Relaxed structures from a DFT study of a C vacancy near the interface of SiO2 on 4H-SiC(11-20)

They can include metastable forms and reference structures, such as a clean host or a free molecule. Learned potentials proposed many of the starting structures, and made any amorphous part.

A periodic cell (C79H4O57Si106, charge +1, net moment 1 μB), relaxed in r2SCAN:
246
Lattice="10.6618 0 0 0 10.0772 0 0.455 0.5969 26.1351" pbc="T T T"
C 8.103 2.117 0.52
Si 2.804 0.156 0.611
C 2.829 2.08 0.575
C 6.415 9.523 0.619
Si 8.116 0.216 0.712
Si 4.572 5.193 0.718
C 4.55 7.081 0.664
C 10.045 7.224 0.744
Si 6.34 7.628 0.66
Si 1.023 2.638 0.76
Si 6.33 2.728 0.763
C 0.933 4.534 0.775
C 6.337 4.6 0.812
Si 9.92 5.356 0.779
C 1.083 9.517 0.752
Si 1.169 7.673 0.888
Si 9.02 2.735 2.129
Si 0.123 0.178 2.218
Si 5.445 0.155 2.159
Si 3.698 2.673 2.177
C 3.683 4.557 2.239
C 7.266 7.113 2.223
Si 3.716 7.718 2.249
Si 9.042 7.776 2.232
C 3.671 9.622 2.193
C 9.011 9.664 2.229
C 5.461 2.043 2.256
C 0.12 2.061 2.257
C 9.025 4.625 2.265
Si 1.91 5.168 2.282
Si 7.247 5.229 2.302
C 1.979 7.038 2.374
Si 2.797 0.174 3.742
C 2.792 2.066 3.737
C 8.132 2.095 3.719
C 6.353 9.622 3.727
Si 8.124 0.202 3.754
Si 1.011 2.687 3.786
Si 6.35 2.689 3.777
C 1.014 4.568 3.815
C 6.347 4.579 3.812
Si 4.575 5.205 3.776
Si 9.908 5.219 3.8
C 4.607 7.105 3.779
C 9.911 7.121 3.786
Si 1.031 7.726 3.82
Si 6.375 7.738 3.762
C 1.024 9.615 3.764
Si 0.129 0.176 5.302
Si 5.46 0.174 5.28
C 0.126 2.066 5.324
C 5.461 2.067 5.315
Si 3.683 2.69 5.285
Si 9.014 2.701 5.286
C 3.685 4.581 5.317
C 9.016 4.588 5.331
Si 1.911 5.21 5.331
Si 7.239 5.215 5.33
C 7.248 7.112 5.314
Si 3.695 7.732 5.306
Si 9.018 7.742 5.313
C 3.685 9.62 5.294
C 9.009 9.633 5.303
C 1.918 7.106 5.351
Si 2.795 0.176 6.832
Si 8.122 0.182 6.836
C 2.792 2.07 6.835
C 8.123 2.076 6.84
Si 6.346 2.695 6.849
Si 4.576 5.214 6.848
C 4.579 7.109 6.85
Si 6.353 7.736 6.841
C 6.346 9.624 6.835
Si 1.015 2.695 6.853
C 1.019 4.583 6.87
C 6.35 4.584 6.868
Si 9.906 5.218 6.856
C 9.908 7.115 6.859
Si 1.021 7.737 6.862
C 1.016 9.625 6.853
C 5.456 2.072 8.396
C 10.784 2.076 8.404
Si 3.679 2.694 8.37
Si 9.008 2.7 8.382
C 3.688 4.583 8.392
C 9.018 4.588 8.396
Si 1.913 5.213 8.393
Si 7.242 5.217 8.393
C 1.913 7.111 8.404
C 7.241 7.112 8.389
Si 3.691 7.735 8.378
Si 9.013 7.741 8.383
C 3.679 9.622 8.384
C 9.007 9.629 8.388
Si 5.456 10.255 8.374
Si 10.783 10.262 8.382
C 2.784 2.068 9.909
C 8.116 2.078 9.934
Si 1.01 2.698 9.938
Si 6.339 2.697 9.935
C 1.026 4.587 9.939
C 6.359 4.585 9.941
Si 4.584 5.211 9.922
Si 9.911 5.218 9.919
C 4.58 7.106 9.919
C 9.908 7.117 9.934
Si 6.355 7.737 9.917
Si 1.012 7.751 9.908
C 1.005 9.635 9.938
C 6.337 9.626 9.924
Si 2.788 10.254 9.918
Si 8.111 10.262 9.918
Si 3.668 2.685 11.436
Si 3.705 7.732 11.445
C 5.441 2.075 11.485
C 10.768 2.095 11.512
Si 8.992 2.704 11.472
C 3.699 4.573 11.464
C 9.038 4.593 11.464
Si 1.934 5.214 11.455
Si 7.254 5.21 11.47
C 1.922 7.115 11.462
C 7.252 7.109 11.467
Si 9.012 7.757 11.451
C 3.669 9.613 11.472
C 8.993 9.639 11.469
Si 5.441 10.261 11.458
Si 10.761 10.275 11.463
C 2.728 2.039 12.925
Si 0.954 7.796 12.866
C 8.079 2.073 13.025
Si 1.02 2.75 13.044
Si 6.314 2.685 13.049
C 6.388 4.577 13.034
C 1.096 4.659 13.035
Si 4.617 5.172 12.998
Si 9.948 5.246 12.973
C 4.6 7.06 12.951
C 9.92 7.131 13.033
Si 6.352 7.752 12.982
C 0.984 9.625 13.04
C 6.309 9.635 12.991
Si 2.751 10.234 13
Si 8.082 10.252 13.011
Si 3.547 2.615 14.449
Si 8.981 2.789 14.462
C 9.062 4.67 14.499
Si 7.293 5.322 14.516
Si 2.091 5.386 14.516
C 7.226 7.181 14.53
Si 3.73 7.581 14.493
C 3.633 9.47 14.51
C 8.994 9.6 14.505
Si 10.693 10.291 14.536
C 5.312 2.007 14.568
C 10.725 2.111 14.555
C 3.769 4.508 14.579
Si 8.982 7.754 14.573
Si 5.413 10.176 14.556
H 8.49 9.984 15.402
H 2.822 2.214 15.66
O 1.039 5.4 15.743
O 4.688 7.242 15.804
O 6.14 9.449 15.835
O 0.401 2.578 15.926
O 5.478 2.666 15.87
O 6.453 4.994 15.879
Si 10.067 5.432 15.91
O 9.657 7.013 15.897
O 0.614 9.75 15.938
O 3.226 9.858 15.864
O 8.513 2.419 16.005
Si 5.012 4.261 16.009
Si 6.24 7.809 16.014
Si 1.946 9.521 16.82
Si 9.774 2.896 16.946
O 9.752 4.517 17.216
O 1.833 7.954 17.335
O 4.355 4.577 17.432
O 6.898 7.489 17.458
O 9.797 2.132 18.33
Si 7.169 8.119 18.949
Si 4.589 4.197 18.985
Si 1.821 7.779 18.966
O 8.642 8.816 18.972
O 4.09 2.695 19.227
O 5.89 9.098 19.183
O 6.16 4.283 19.321
O 3.4 7.937 19.328
O 0.673 8.839 19.437
O 1.468 6.376 19.7
O 3.649 10.352 19.687
Si 9.368 2.105 19.893
O 3.776 5.18 19.942
Si 4.456 9 19.928
Si 9.854 9.164 20.021
O 7.811 2.432 20.096
Si 3.321 1.722 20.24
O 1.745 2.049 20.224
O 7.168 7.074 20.171
O 9.734 0.639 20.405
Si 6.92 3.667 20.618
O 10.181 3.188 20.761
Si 2.487 5.668 20.771
Si 1.011 2.986 21.323
O 7.766 4.848 21.306
O 1.718 4.429 21.442
O 9.7 8.388 21.413
O 4.692 8.638 21.478
Si 7.171 6.314 21.605
O 5.856 3.207 21.718
O 3.732 1.809 21.794
O 3.024 6.633 21.963
O 5.651 6.29 22.18
Si 4.427 7.332 22.399
Si 5.021 2.216 22.661
O 1.039 2.282 22.791
O 8.095 6.974 22.756
Si 8.966 8.33 22.843
O 5.891 0.917 22.997
O 7.973 9.56 23.147
Si 7.184 0.656 23.93
O 8.075 2.017 23.928
O 4.404 7.838 23.928
O 4.558 2.937 24.018
O 10.046 3.758 24.039
O 10.121 8.261 23.98
Si 0.865 3.122 24.163
O 2.227 4.016 24.342
O 7.594 4.556 24.432
Si 8.646 3.297 24.739
Si 3.647 3.672 25.114
Si 3.958 8.337 25.384
Si 10.299 8.976 25.41
O 6.468 10.475 25.391
O 4.316 5.102 25.534
Si 7.769 5.793 25.499
O 7.45 7.419 25.468
O 0.967 9.95 25.526
O 3.869 9.978 25.476
O 9.148 10.113 25.529
O 0.761 2.446 25.636
H 6.011 2.883 25.738
O 9.38 5.648 25.676
O 2.469 7.735 25.712
H 1.914 5.529 26.039

A periodic cell (C79H4O57Si106, charge +1, net moment 1 μB), relaxed in r2SCAN:
246
Lattice="10.6618 0 0 0 10.0772 0 0.455 0.5969 26.1351" pbc="T T T"
C 8.102 2.112 0.518
Si 2.803 0.155 0.612
C 2.828 2.077 0.576
C 6.418 9.517 0.616
Si 8.118 0.21 0.708
Si 4.571 5.189 0.713
C 4.55 7.078 0.653
C 10.047 7.22 0.736
Si 6.342 7.622 0.657
Si 1.024 2.634 0.764
Si 6.33 2.723 0.762
C 0.934 4.529 0.775
C 6.336 4.595 0.81
Si 9.921 5.351 0.777
C 1.085 9.512 0.751
Si 1.172 7.668 0.884
Si 9.022 2.728 2.128
Si 5.447 0.148 2.158
Si 0.125 0.171 2.218
Si 3.699 2.667 2.176
C 3.685 4.551 2.236
C 7.268 7.106 2.22
Si 3.718 7.712 2.243
Si 9.045 7.77 2.228
C 3.673 9.615 2.192
C 9.013 9.657 2.227
C 5.462 2.037 2.255
C 0.121 2.054 2.259
C 9.027 4.619 2.264
Si 1.912 5.162 2.282
Si 7.249 5.222 2.3
C 1.981 7.032 2.371
Si 2.8 0.165 3.741
C 2.795 2.058 3.736
C 8.135 2.086 3.718
C 6.356 9.614 3.725
Si 8.127 0.193 3.753
Si 1.013 2.679 3.788
Si 6.352 2.68 3.776
C 1.017 4.56 3.816
C 6.349 4.57 3.81
Si 4.578 5.197 3.774
Si 9.91 5.211 3.799
C 4.61 7.097 3.774
C 9.914 7.113 3.783
Si 1.034 7.718 3.821
Si 6.378 7.73 3.759
C 1.027 9.607 3.764
Si 0.132 0.166 5.303
Si 5.464 0.164 5.279
C 0.129 2.057 5.324
C 5.465 2.057 5.314
Si 3.686 2.68 5.284
Si 9.018 2.691 5.286
C 3.688 4.571 5.315
C 9.02 4.578 5.33
Si 1.914 5.201 5.332
Si 7.243 5.205 5.329
C 7.252 7.102 5.312
Si 3.699 7.721 5.304
Si 9.022 7.732 5.312
C 3.688 9.61 5.292
C 9.013 9.623 5.301
C 1.921 7.097 5.354
Si 2.798 0.164 6.831
Si 8.126 0.17 6.835
C 2.797 2.058 6.832
C 8.127 2.064 6.839
Si 6.35 2.683 6.849
Si 4.581 5.201 6.847
C 4.582 7.096 6.847
Si 6.357 7.724 6.84
C 6.35 9.611 6.833
Si 1.02 2.684 6.854
C 1.025 4.573 6.872
C 6.355 4.572 6.867
Si 9.911 5.207 6.856
C 9.912 7.104 6.859
Si 1.025 7.726 6.87
C 1.019 9.613 6.855
C 5.461 2.057 8.395
C 10.789 2.064 8.405
Si 3.684 2.678 8.368
Si 9.013 2.688 8.382
C 3.693 4.568 8.389
C 9.025 4.576 8.396
Si 1.92 5.203 8.397
Si 7.248 5.202 8.392
C 1.917 7.1 8.42
C 7.246 7.098 8.387
Si 3.695 7.72 8.377
Si 9.019 7.728 8.384
C 3.682 9.607 8.38
C 9.01 9.616 8.386
Si 5.458 10.24 8.372
Si 10.786 10.249 8.386
C 2.789 2.048 9.905
C 8.121 2.063 9.932
Si 1.018 2.689 9.938
Si 6.345 2.678 9.935
C 1.036 4.58 9.943
C 6.366 4.567 9.939
Si 4.59 5.191 9.919
Si 9.92 5.205 9.919
C 4.582 7.086 9.913
C 9.915 7.103 9.934
Si 1.017 7.738 9.936
Si 6.358 7.718 9.916
C 1.005 9.622 9.946
C 6.34 9.607 9.922
Si 2.79 10.235 9.913
Si 8.113 10.246 9.915
Si 3.673 2.659 11.431
Si 3.709 7.702 11.445
Si 9.022 7.741 11.449
C 5.449 2.049 11.485
C 10.774 2.089 11.507
Si 9.001 2.692 11.469
C 3.704 4.544 11.457
C 9.05 4.579 11.464
Si 1.943 5.204 11.468
Si 7.266 5.189 11.467
C 1.92 7.11 11.518
C 7.265 7.088 11.459
C 3.669 9.586 11.461
C 8.992 9.624 11.466
Si 5.437 10.236 11.455
Si 10.759 10.275 11.465
C 2.739 2.006 12.918
C 4.63 6.992 12.918
C 8.093 2.05 13.022
Si 6.33 2.65 13.048
Si 1.032 2.726 13.041
C 6.406 4.538 13.028
C 1.113 4.632 13.039
Si 4.635 5.113 12.987
Si 9.966 5.234 12.972
C 9.921 7.12 13.031
Si 6.36 7.716 12.972
Si 0.955 7.821 12.955
C 6.295 9.601 12.99
C 0.963 9.655 13.049
Si 2.751 10.203 12.984
Si 8.068 10.231 13
Si 3.575 2.53 14.446
Si 3.752 7.487 14.442
Si 8.987 2.778 14.462
C 9.075 4.656 14.493
Si 2.152 5.304 14.519
Si 7.302 5.289 14.51
C 7.228 7.146 14.525
C 3.646 9.381 14.464
C 8.966 9.582 14.496
Si 10.649 10.307 14.548
C 5.349 1.952 14.569
C 10.731 2.108 14.562
C 3.8 4.409 14.579
Si 8.974 7.732 14.557
Si 5.405 10.127 14.569
H 8.452 9.954 15.391
H 2.872 2.043 15.646
O 1.063 5.381 15.717
O 4.699 7.171 15.773
O 3.027 9.489 15.801
O 0.415 2.586 15.923
O 5.496 2.599 15.881
O 6.471 4.935 15.871
Si 10.091 5.416 15.893
O 9.683 7.005 15.879
O 6.121 9.398 15.851
O 8.528 2.413 16.009
Si 5.034 4.196 16.006
Si 6.236 7.756 16.006
O 0.501 9.765 16.012
Si 1.644 8.632 16.053
Si 9.79 2.896 16.947
O 9.774 4.52 17.211
O 1.576 7.681 17.331
O 4.354 4.55 17.407
O 6.9 7.425 17.445
O 9.81 2.146 18.336
Si 7.137 8.093 18.926
Si 4.533 4.264 18.987
Si 1.695 7.798 18.959
O 8.586 8.834 18.95
O 5.831 9.037 19.116
O 3.279 8.034 19.177
O 3.987 2.799 19.297
O 6.097 4.342 19.35
O 0.603 8.925 19.36
O 3.692 10.419 19.617
O 1.371 6.463 19.815
Si 4.386 9.007 19.84
Si 9.334 2.136 19.886
O 3.711 5.325 19.853
O 7.778 2.49 20.04
Si 9.794 9.201 19.995
O 7.166 7.076 20.168
Si 3.287 1.73 20.255
O 1.694 1.977 20.254
O 9.638 0.662 20.414
Si 6.876 3.691 20.616
O 10.157 3.196 20.773
Si 2.443 5.695 20.781
Si 0.988 2.963 21.325
O 7.732 4.851 21.324
O 1.743 4.388 21.394
O 9.691 8.405 21.384
O 4.587 8.617 21.391
Si 7.159 6.329 21.606
O 5.825 3.188 21.709
O 3.706 1.773 21.809
O 2.999 6.606 22.001
O 5.638 6.326 22.173
Si 4.396 7.348 22.38
Si 5.002 2.195 22.661
O 8.1 6.984 22.745
O 1.022 2.281 22.799
Si 8.972 8.341 22.825
O 5.884 0.903 22.995
O 7.976 9.565 23.137
Si 7.181 0.653 23.926
O 8.065 2.018 23.925
O 4.396 7.885 23.898
O 4.551 2.925 24.017
O 10.04 3.759 24.044
O 10.129 8.271 23.962
Si 0.858 3.122 24.17
O 2.223 4.013 24.34
O 7.591 4.556 24.43
Si 8.64 3.295 24.738
Si 3.644 3.666 25.112
Si 3.959 8.345 25.373
Si 10.302 8.974 25.401
O 6.469 10.467 25.387
O 4.316 5.097 25.528
Si 7.769 5.79 25.499
O 7.451 7.415 25.464
O 0.969 9.949 25.524
O 3.87 9.984 25.475
O 9.149 10.109 25.524
O 0.757 2.445 25.641
H 6.012 2.878 25.737
O 9.379 5.644 25.676
O 2.473 7.735 25.704
H 1.916 5.523 26.04

A periodic cell (C79H4O57Si106, charge +2), relaxed in r2SCAN:
246
Lattice="10.6618 0 0 0 10.0772 0 0.455 0.5969 26.1351" pbc="T T T"
C 8.108 2.107 0.523
Si 2.81 0.151 0.61
C 2.835 2.075 0.575
C 4.555 7.075 0.643
C 6.421 9.516 0.624
Si 8.124 0.206 0.714
Si 4.579 5.188 0.715
C 10.054 7.212 0.743
Si 6.347 7.621 0.659
C 1.091 9.504 0.75
Si 1.03 2.626 0.761
Si 6.335 2.72 0.768
C 0.94 4.522 0.778
C 6.342 4.591 0.818
Si 9.928 5.343 0.782
Si 1.179 7.66 0.883
Si 9.031 2.719 2.131
Si 5.456 0.141 2.165
Si 0.135 0.16 2.219
Si 3.709 2.66 2.176
C 3.695 4.543 2.238
C 7.277 7.099 2.222
Si 3.726 7.704 2.238
Si 9.053 7.761 2.231
C 3.682 9.608 2.191
C 9.023 9.648 2.232
C 0.131 2.044 2.259
C 5.472 2.028 2.261
C 9.036 4.609 2.27
Si 1.921 5.152 2.282
Si 7.259 5.215 2.304
C 1.991 7.022 2.369
Si 2.813 0.153 3.741
C 2.808 2.045 3.74
C 8.148 2.074 3.726
C 6.369 9.602 3.732
Si 8.14 0.181 3.758
Si 1.027 2.665 3.787
Si 6.366 2.668 3.78
C 1.03 4.546 3.818
C 6.362 4.558 3.816
Si 4.591 5.185 3.774
Si 9.923 5.198 3.801
C 4.623 7.085 3.77
C 9.927 7.1 3.786
Si 1.048 7.705 3.817
Si 6.39 7.718 3.76
C 1.04 9.594 3.766
Si 0.149 0.149 5.303
Si 5.481 0.149 5.283
C 0.146 2.039 5.329
C 5.482 2.041 5.322
Si 3.703 2.665 5.284
Si 9.035 2.675 5.289
C 3.704 4.554 5.319
C 9.035 4.561 5.336
Si 1.93 5.184 5.329
Si 7.26 5.19 5.33
C 1.938 7.079 5.348
C 7.268 7.086 5.314
Si 3.715 7.705 5.299
Si 9.039 7.715 5.313
C 3.705 9.594 5.294
C 9.03 9.606 5.309
C 2.817 2.039 6.839
C 8.148 2.043 6.85
Si 4.6 5.182 6.844
C 4.604 7.077 6.845
Si 6.378 7.705 6.839
C 6.372 9.593 6.842
Si 2.82 10.222 6.829
Si 8.148 10.227 6.842
Si 1.04 2.662 6.855
Si 6.371 2.664 6.851
C 1.042 4.55 6.874
C 6.374 4.553 6.873
Si 9.93 5.186 6.857
C 9.933 7.083 6.862
Si 1.047 7.704 6.86
C 1.041 9.592 6.858
C 0.151 2.036 8.415
C 5.485 2.036 8.406
Si 3.708 2.658 8.367
Si 9.037 2.662 8.386
C 3.714 4.546 8.395
C 9.045 4.55 8.404
Si 1.94 5.176 8.391
Si 7.27 5.181 8.392
C 1.943 7.073 8.403
C 7.272 7.076 8.391
Si 3.72 7.697 8.368
Si 9.044 7.702 8.385
C 3.71 9.585 8.383
C 9.038 9.591 8.4
Si 0.15 10.222 8.386
Si 5.487 10.22 8.376
C 2.817 2.027 9.913
C 8.149 2.034 9.948
Si 1.042 2.652 9.943
Si 6.374 2.657 9.938
C 1.052 4.54 9.948
C 6.389 4.545 9.947
Si 4.615 5.171 9.914
Si 9.939 5.173 9.922
C 4.619 7.066 9.91
C 9.944 7.072 9.94
Si 1.051 7.698 9.91
Si 6.395 7.697 9.915
C 1.042 9.587 9.948
C 6.375 9.586 9.936
Si 2.823 10.214 9.906
Si 8.149 10.217 9.928
Si 3.706 2.647 11.428
Si 3.74 7.684 11.419
C 5.48 2.034 11.5
C 10.802 2.032 11.533
Si 9.028 2.652 11.479
C 3.73 4.532 11.467
C 9.064 4.542 11.476
Si 1.964 5.162 11.452
Si 7.284 5.169 11.47
C 1.96 7.061 11.457
C 7.303 7.068 11.47
Si 9.069 7.701 11.464
C 3.715 9.569 11.461
C 9.033 9.585 11.497
Si 5.488 10.223 11.462
Si 10.801 10.214 11.469
C 2.766 1.997 12.921
C 4.659 7.021 12.929
Si 1.064 7.691 12.922
C 8.124 2.016 13.046
C 6.413 4.537 13.043
C 1.105 4.58 13.042
Si 4.638 5.129 12.994
Si 9.965 5.184 12.983
Si 6.413 7.708 12.973
C 1.05 9.541 13.046
C 6.345 9.597 13.023
Si 2.798 10.206 12.957
Si 8.133 10.198 13.038
Si 1.051 2.679 13.053
Si 6.36 2.65 13.054
C 9.989 7.07 13.052
O 2.216 7.003 14.302
Si 3.593 2.568 14.439
Si 3.865 7.641 14.416
Si 9.013 2.713 14.488
C 9.08 4.595 14.519
Si 2.044 5.203 14.533
Si 7.308 5.268 14.526
C 7.266 7.133 14.537
C 3.688 9.482 14.468
Si 10.758 10.208 14.526
C 5.366 2.001 14.582
C 10.778 2.023 14.614
C 3.761 4.478 14.58
Si 9.029 7.664 14.576
C 9.062 9.517 14.571
Si 5.464 10.183 14.588
H 8.549 9.897 15.463
H 2.889 2.113 15.65
O 1.044 5.224 15.79
O 4.696 7.243 15.769
O 2.996 9.61 15.789
O 5.49 2.66 15.889
O 6.441 4.988 15.884
Si 10.07 5.328 15.94
O 9.72 6.93 15.906
O 6.166 9.42 15.859
O 8.529 2.33 16.021
O 0.424 2.43 16.012
Si 5.003 4.248 16.016
Si 6.275 7.774 16.015
Si 1.495 9.271 16.217
Si 9.768 2.796 16.995
O 9.738 4.42 17.245
O 1.354 8.158 17.326
O 4.299 4.608 17.395
O 6.92 7.447 17.456
O 9.782 2.03 18.377
Si 7.115 8.137 18.941
Si 4.465 4.369 18.988
Si 1.601 8.003 18.985
O 8.557 8.903 18.974
O 3.196 8.177 19.099
O 5.788 9.063 19.073
O 3.912 2.918 19.332
O 6.023 4.452 19.359
O 0.549 9.115 19.491
O 3.706 0.451 19.568
O 1.29 6.601 19.723
O 3.624 5.472 19.777
Si 4.347 9.089 19.803
Si 9.255 2.161 19.918
O 7.713 2.585 19.953
Si 9.703 9.277 20.091
O 1.654 2.026 20.243
O 7.144 7.138 20.187
Si 3.252 1.802 20.265
O 9.471 0.714 20.558
Si 6.812 3.754 20.595
O 10.101 3.244 20.745
Si 2.351 5.808 20.709
Si 0.94 3.038 21.292
O 1.66 4.485 21.292
O 7.674 4.894 21.324
O 4.519 8.673 21.345
O 9.622 8.395 21.418
Si 7.096 6.367 21.616
O 5.783 3.198 21.678
O 3.675 1.79 21.815
O 2.904 6.706 21.939
O 5.551 6.366 22.116
Si 4.323 7.403 22.341
Si 4.981 2.21 22.658
O 1.015 2.364 22.762
O 8.02 6.993 22.779
Si 8.918 8.332 22.872
O 5.869 0.923 22.994
O 7.939 9.568 23.167
Si 7.158 0.672 23.94
O 8.059 2.025 23.927
O 4.353 7.913 23.865
O 4.551 2.945 24.013
O 10.098 8.252 23.979
O 10.033 3.771 24.051
Si 0.858 3.152 24.165
O 2.228 4.035 24.336
O 7.587 4.557 24.437
Si 8.637 3.297 24.747
Si 3.645 3.677 25.116
Si 3.955 8.345 25.363
Si 10.3 8.966 25.411
O 6.461 10.484 25.404
O 4.321 5.103 25.531
Si 7.773 5.788 25.507
O 7.459 7.413 25.469
O 0.971 9.939 25.524
O 3.871 9.983 25.47
O 9.153 10.107 25.53
O 0.772 2.447 25.625
H 6.012 2.88 25.744
O 9.382 5.64 25.684
O 2.475 7.727 25.702
H 1.922 5.52 26.044

A periodic cell (C79H4O57Si106, charge +2), relaxed in r2SCAN:
246
Lattice="10.6618 0 0 0 10.0772 0 0.455 0.5969 26.1351" pbc="T T T"
C 8.106 2.125 0.518
Si 2.807 0.17 0.615
C 2.832 2.091 0.578
C 6.421 9.53 0.614
Si 8.121 0.224 0.706
Si 4.574 5.203 0.715
C 4.555 7.091 0.665
C 10.052 7.234 0.741
Si 6.345 7.635 0.657
Si 1.027 2.648 0.764
Si 6.333 2.735 0.761
C 0.936 4.543 0.776
C 6.338 4.607 0.811
Si 9.924 5.365 0.776
C 1.089 9.527 0.754
Si 1.177 7.682 0.884
Si 9.023 2.742 2.125
Si 0.126 0.186 2.216
Si 5.449 0.163 2.154
Si 3.701 2.681 2.175
C 3.686 4.565 2.24
C 7.27 7.12 2.223
Si 3.719 7.726 2.248
Si 9.046 7.784 2.227
C 3.675 9.629 2.196
C 9.015 9.671 2.227
C 0.122 2.069 2.26
C 5.464 2.05 2.256
C 9.028 4.633 2.265
Si 1.913 5.176 2.281
Si 7.25 5.236 2.299
C 1.983 7.046 2.374
Si 2.8 0.18 3.739
Si 8.126 0.208 3.748
C 2.794 2.072 3.739
C 8.134 2.101 3.719
C 6.356 9.628 3.726
Si 1.013 2.693 3.784
Si 6.352 2.695 3.773
C 1.016 4.574 3.818
C 6.348 4.584 3.813
Si 4.577 5.212 3.774
Si 9.909 5.225 3.797
C 4.609 7.111 3.782
C 9.913 7.127 3.786
Si 1.033 7.732 3.816
Si 6.377 7.744 3.758
C 1.027 9.621 3.764
Si 0.13 0.181 5.295
Si 5.462 0.179 5.274
C 0.127 2.071 5.325
C 5.462 2.072 5.316
Si 3.685 2.695 5.281
Si 9.015 2.706 5.28
C 3.685 4.585 5.321
C 9.016 4.592 5.332
Si 1.912 5.215 5.329
Si 7.24 5.22 5.327
C 7.248 7.116 5.316
Si 3.696 7.736 5.305
Si 9.018 7.747 5.307
C 3.686 9.624 5.296
C 9.011 9.637 5.301
C 1.919 7.11 5.354
Si 2.795 0.179 6.826
Si 8.121 0.186 6.828
C 2.793 2.073 6.837
C 8.123 2.079 6.84
Si 1.016 2.698 6.847
Si 6.346 2.699 6.844
Si 4.575 5.217 6.846
Si 6.351 7.74 6.837
C 6.346 9.627 6.836
C 1.018 4.586 6.874
C 6.349 4.587 6.871
Si 9.905 5.221 6.852
C 4.577 7.112 6.857
C 9.906 7.118 6.861
Si 1.018 7.741 6.857
C 1.017 9.627 6.851
C 5.456 2.074 8.399
C 10.783 2.077 8.403
Si 3.68 2.695 8.365
Si 9.007 2.702 8.375
C 3.685 4.585 8.399
C 9.015 4.59 8.398
Si 1.911 5.213 8.392
Si 7.238 5.219 8.39
C 1.911 7.11 8.412
C 7.236 7.115 8.395
Si 3.689 7.737 8.379
Si 9.006 7.744 8.374
C 3.679 9.623 8.386
C 9.006 9.631 8.386
Si 5.456 10.258 8.368
Si 10.782 10.263 8.369
C 2.785 2.068 9.912
C 8.114 2.079 9.933
Si 1.012 2.697 9.926
Si 6.338 2.698 9.931
C 6.353 4.586 9.945
Si 4.58 5.212 9.922
Si 9.902 5.217 9.916
C 4.572 7.107 9.933
C 9.898 7.116 9.935
Si 1 7.75 9.898
Si 6.345 7.741 9.914
C 1.006 9.631 9.931
C 6.336 9.628 9.926
Si 2.791 10.253 9.91
Si 8.109 10.263 9.906
C 1.02 4.587 9.95
Si 3.673 2.684 11.43
Si 8.99 7.757 11.437
Si 10.757 10.278 11.433
C 5.445 2.078 11.495
C 10.762 2.087 11.499
Si 8.986 2.704 11.464
C 3.693 4.572 11.477
C 9.026 4.593 11.469
Si 1.932 5.198 11.459
Si 7.238 5.215 11.469
C 1.916 7.1 11.488
C 7.231 7.113 11.476
Si 3.699 7.729 11.457
C 3.674 9.609 11.473
C 8.992 9.637 11.464
Si 5.445 10.263 11.457
Si 0.896 7.841 12.794
C 2.739 2.034 12.923
C 8.087 2.072 13.024
Si 1.012 2.679 13.028
Si 6.33 2.702 13.045
C 1.068 4.604 13.037
C 6.37 4.589 13.041
Si 4.592 5.172 13.011
Si 9.923 5.233 12.976
C 4.56 7.053 12.994
C 9.913 7.121 13.028
Si 6.342 7.755 12.998
C 0.993 9.641 13.013
C 6.309 9.64 12.999
Si 2.777 10.238 12.991
Si 8.083 10.251 12.999
Si 3.583 2.538 14.455
Si 8.987 2.76 14.471
C 9.049 4.65 14.505
Si 7.277 5.321 14.52
C 7.236 7.18 14.532
Si 3.797 7.704 14.548
C 3.725 9.56 14.51
C 8.991 9.593 14.494
Si 10.699 10.239 14.524
C 5.372 2.038 14.582
C 10.738 2.062 14.575
C 3.751 4.469 14.614
Si 2.011 5.002 14.566
Si 8.98 7.748 14.562
Si 5.478 10.223 14.584
H 8.498 9.977 15.397
H 2.877 2.079 15.662
O 1.02 5.362 15.751
O 4.752 7.286 15.831
O 0.654 9.467 15.824
O 0.42 2.567 15.931
O 5.495 2.674 15.898
O 6.432 5.008 15.88
Si 10.023 5.411 15.919
O 9.674 7.001 15.881
O 6.206 9.48 15.851
O 3.181 9.677 15.9
O 8.528 2.393 16.014
Si 6.302 7.837 16.036
Si 5.013 4.253 16.056
Si 1.964 8.577 16.093
Si 9.783 2.871 16.964
O 9.743 4.497 17.223
O 4.335 4.602 17.45
O 1.733 7.651 17.358
O 6.975 7.487 17.456
O 9.821 2.118 18.344
Si 4.562 4.267 19.025
Si 1.772 7.788 18.999
Si 7.192 8.127 18.959
O 8.641 8.863 18.974
O 5.883 9.066 19.145
O 3.349 8.032 19.233
O 3.996 2.802 19.285
O 6.138 4.31 19.331
O 0.655 8.905 19.348
O 3.727 10.424 19.635
O 1.431 6.449 19.835
Si 9.372 2.13 19.911
O 3.778 5.322 19.925
Si 4.444 9.027 19.885
Si 9.859 9.204 20.015
O 7.814 2.471 20.068
O 7.208 7.082 20.173
Si 3.31 1.737 20.265
O 1.718 1.983 20.258
O 9.72 0.666 20.439
Si 6.909 3.683 20.621
O 10.195 3.217 20.761
Si 2.492 5.694 20.828
Si 1.017 2.968 21.336
O 7.76 4.853 21.317
O 1.783 4.386 21.424
O 9.745 8.402 21.396
O 4.645 8.639 21.432
Si 7.194 6.331 21.613
O 5.84 3.201 21.704
O 3.725 1.793 21.816
O 3.035 6.628 22.034
O 5.674 6.333 22.182
Si 4.439 7.36 22.407
Si 5.023 2.21 22.668
O 8.137 6.986 22.746
O 1.027 2.28 22.806
Si 9.002 8.348 22.829
O 5.905 0.916 22.991
O 7.999 9.572 23.128
Si 7.202 0.658 23.923
O 8.082 2.026 23.924
O 4.437 7.891 23.924
O 4.569 2.944 24.021
O 10.049 3.773 24.044
O 10.15 8.28 23.971
Si 0.864 3.128 24.173
O 2.231 4.017 24.342
O 7.595 4.566 24.43
Si 8.649 3.308 24.737
Si 3.652 3.679 25.114
Si 3.97 8.36 25.385
Si 10.31 8.988 25.406
O 6.481 10.474 25.382
O 4.317 5.111 25.533
Si 7.772 5.801 25.498
O 7.452 7.427 25.465
O 0.976 9.963 25.529
O 3.88 9.999 25.482
O 9.154 10.121 25.524
O 0.759 2.455 25.646
H 6.014 2.885 25.739
O 9.381 5.657 25.677
O 2.482 7.75 25.708
H 1.919 5.537 26.041
